Simulation summary

* La2NiAu2(010) surface (C2/m), 8.0 Å film: DFT-PBEsol surface energy 1.17 J/m²